Computed values

formula	case	method	remark	Zr···O separation of the attacked centre and the leaving atom [Å]	separation between the Zr under attack and the incoming molecule's N [Å]	internuclear distance r from the transferred H to the N of the attacking molecule [Å]	distance between the leaving-group oxygen and the transferring hydrogen [Å]
a-Zr2Al2O7	reaction Zr-O + NH3 → Zr-NH2 + H-O of one molecule with one Zr-O bond, at a 2.02 Å Zr–O bond taken as representative, attacked Zr coordinated to 7 O, leaving O to 1 Al and 2 Zr at angles of 106° and 121° to the bond, FS	r²SCAN+rVV10	a learned potential made the glass; other bonds change too; the attacked bond doesn't fully break	2.15	2.59	2.43	1.05